DD-PBE0 on HSE06 geometries predicts that a complex of a substitutional La impurity at the Zr site and a substitutional Ta impurity at the Zr site in m-ZrO2 (charge -1, spin 1/2, about C1 symmetry, nucleus: Ta with 7 O at 1.99 to 2.25 Å, part of the defect and with the most spin) has a net spin on the atom (in its Voronoi cell) of 0.625 electrons. ωB97M-V//ωB97X-D3(BJ) predicts that the gas-phase dissociative electron attachment e⁻ + ScCp2Br → ScCpBr⁻ + Cp (remark: not checked against measurements; a ground state's spin is unsure) has a thermochemical threshold energy at 0 K of 3.63 eV. HSE06 ΔSCF on r²SCAN+rVV10 geometries predicts that an Al atom (bonded to 3 C, and to F of the surface) of intact adsorbed AlEt3 on β-Si3N4(0001) with 6.0 F and 6.0 NH per nm² (coverage 0.67 per nm²) (remark: its lab check passed, but had no case like this; its calibration, in a metal, may not carry over; at best metastable, as a reacted form is lower) has a core-level Al 2p3/2 binding energy (from the vacuum level of the adsorbate-free surface, calibrated to one measured line) of 77.62 eV. HSE06 hybrid DFT predicts that a Ge atom (bonded to 4 O at 1.74 to 1.76 Å; 5.4 Å into the amorphous GeO2 from the interface) in a stack of GeO2 film on the Ge(001) substrate (remark: one small model of the interface) has an intrinsic-atomic-orbital (IAO) charge of Ge (ground state) of 1.66 e. r2SCAN meta-GGA predicts that carbon-doped GaAlAs2 (P-4m2) containing 6.8×10²⁰ cm⁻³ of substitutional C_As (3.12% of that sublattice) (ordered alloy, periodically repeated neutral dopants, lattice constants fixed at the undoped r2SCAN values) (remark: not checked against measurements) has a change from spin-orbit coupling in the Fermi level's depth in the band (undoped host with as many holes in rigid bands) of 0.087 eV. RPBE//rev-vdW-DF2 gives CH3CHCH(a) → CH3CCH(a) + H(a) on the Ir(100) facet an activation barrier from the adsorbed reactant of 0.10 eV. r²SCAN ΔSCF on r²SCAN+rVV10 geometries gives an F atom (bonded to Cl, and to Hf of the surface; F-Cl 1.85 Å, F-surface Hf 2.29 Å) of intact adsorbed ClF3 on HfO2(-111) (monoclinic, clean surface) (coverage = 0.76/nm2) (remark: its lab check passed, but had no case like this; at best metastable, as a reacted form is lower; less sure, as electrons probably drifted into a level that the hole pulls down) a core-level F 1s binding energy (from the vacuum level of the adsorbate-free surface, calibrated to one measured line) of 690.32 eV. LAK on r²SCAN geometries gives an O atom (bonded to 1 In, 1 Ga and 1 Zn; 3.43 Å from the defect) at interstitial H (charge -1; as H on metal; nearest metals In at 1.8 Å, In at 2.2 Å, Ga at 2.7 Å, Zn at 2.8 Å and Ga at 2.9 Å) in amorphous In-Ga-Zn-O (In:Ga:Zn = 2:1:2) (remark: such values missed their lab check; a learned potential made the glass; usually not the lowest form at this charge) a quadrupole coupling C_Q of ¹⁷O of 3.34 MHz. HSE06 hybrid DFT predicts that an N vacancy with added 2 H near the interface of Si3N4 on the polar faces of Al0.25Ga0.75N (1.4 Å into the Al0.25Ga0.75N from interface 1, the metal face, (0001), of Al0.25Ga0.75N against Si3N4) (remark: one site in one model) has a net spin moment (charge state -1) of 0.00 μB. transition-state theory on r²SCAN+rVV10 with PBEsol's prefactor gives a single Zr adatom on Rh(110) (remark: this method missed its lab check on barriers; the adatom is metastable, as it's lower once it enters or rearranges the surface; the slab's magnetism may be an artefact; the prefactor is assumed, and may be tenfold off) a rate per path of exchange with a surface atom (25 °C) of 2.9e+06 s⁻¹, a rate per path of exchange with a surface atom (100 °C) of 4.1e+07 s⁻¹, a rate per path of exchange with a surface atom (250 °C) of 8.2e+08 s⁻¹ and a rate per path of exchange with a surface atom (400 °C) of 4.3e+09 s⁻¹. PBEsol on HSE06 geometries predicts that a complex of a substitutional In impurity and a substitutional N impurity in alpha-Ge (at the measured lattice, charge -1, spin 1/2, about C3v symmetry, nucleus: In with 1 N at 2.32 Å and 3 Ge at 2.60 Å, part of the defect, 3.46 Å from the atom with the most spin) (remark: the cell is far too small for this state; sensitive to the k-mesh) has a net spin on the atom (in its Voronoi cell) of 0.016 electrons. r2SCAN meta-GGA gives an In atom (bonded to 5 O; 3.50 Å from the defect) at an O vacancy with one H 2.5 Å away (charge -1; as H on metal; the missing O was bonded to 2 In and 1 Ga; the metals nearest to the vacant site are In at 1.4 Å, Ga at 1.6 Å, In at 2.2 Å, In at 3.2 Å and In at 3.5 Å) in amorphous In-Ga-Zn-O (In:Ga:Zn = 10:1:1) (remark: such values missed their lab check, which had only other elements; a learned potential made the glass; metals trap two of the electrons, and in HSE06 such forms are almost never as stable as charge +1) a quadrupole coupling C_Q of ¹¹⁵In of -214 MHz and a field-gradient asymmetry η of 0.64. r²SCAN+rVV10//rev-vdW-DF2 gives COOH/Ru(0001) precovered with dmpd at a density of 1.3 nm⁻² (1.59 nm² cell, dmpd: 2,4-dimethylpentadienyl) (remark: the same calculation in rev-vdW-DF2 missed its lab check on clean surfaces; the clean surface's cell may differ in width) a change in adsorption energy from the clean surface (positive if weaker) of -0.07 eV. r2SCAN meta-GGA gives C bound to the Ta vacancy in hexagonal TaN (P-62m, No. 189) (the lowest of the inequivalent Ta sites, C coordinated by 1 N, host N relaxed off the lattice sites) (remark: rough, from a coarse k-mesh) a relaxation volume of -0.8 Å³. transition-state theory on RPBE//r²SCAN+rVV10 predicts that the ligand transfer F* + Ga(CH3)3 → CH3* + GaF(CH3)2, which hands CH3 to a top Al atom (originally bonded to 2 O and 2 F) on amorphous Al2O3 with 7.2 F per nm² (1.11 nm² cell) (remark: r2SCAN+rVV10 missed its lab check on barriers; a higher saddle may lie on the way; one patch of a glass that a learned potential made; the products lie above the transition state; the saddle may be that of another motion; the surface is metastable, as it has a lower form; this method's largest rise lies between other states) has a log10 of the rate of crossing the barrier in s⁻¹ (from the gas at 1 Torr, per free site, 150 °C) of -5.1, a log10 of the rate of crossing the barrier in s⁻¹ (from the gas at 1 Torr, per free site, 250 °C) of -4.3 and a log10 of the rate of crossing the barrier in s⁻¹ (from the gas at 1 Torr, per free site, 350 °C) of -3.6. PBEsol ΔSCF on r²SCAN+rVV10 geometries gives a C atom (in a molecule with no bond to the surface; bonded to 3 H and C; one of 2 alike) of intact adsorbed SiH3(NEt2) on OH-terminated α-cristobalite SiO2(101) bearing 4.9 single Si–OH groups per square nanometer (coverage = 0.61/nm2) (remark: its lab check passed, but had no case like this) a core-level C 1s binding energy (from the vacuum level of the adsorbate-free surface, calibrated to one measured line) of 290.36 eV.